First-principles data

compound, space group, theory, result
MnRu2Ga3, C2, DFT (r2SCAN), shear modulus 52 GPa; Young's modulus 143 GPa
ZnBe3Te4, "P-4m2, No. 115", DFT (r2SCAN), density 5.20 g/cm³; energy above competing phases 15 meV/atom; cohesive energy 3.22 eV/atom